DFT results

amorphous oxide with a metal composition of In:Ga:Zn = 1:4:1, Ga atom (bonded to 4 O; 3.36 Å from the defect) at interstitial H (charge -1; as H on metal; nearest metals Ga at 1.7 Å, Zn at 1.9 Å, Ga at 2.5 Å, Ga at 2.6 Å and Ga at 3.2 Å) by HSE06 on r2SCAN geometries (remark: such values missed their lab check; a learned potential made the glass; usually not the lowest form at this charge) → ⁷¹Ga QCC (C_Q) -18.5 MHz
amorphous In-Ga oxide (In:Ga = 1:2), Ga atom (bonded to 5 O; 3.64 Å from the defect) at an O vacancy (charge +2; the missing O was bonded to 1 In and 2 Ga; nearest metals Ga at 2.4 Å, In at 2.5 Å, Ga at 2.5 Å, In at 3.1 Å and Ga at 3.6 Å) by HSE06 on r2SCAN geometries (remark: such values missed their lab check; a learned potential made the glass; includes a lasting rearrangement of the glass) → ⁷¹Ga QCC (C_Q) 15.8 MHz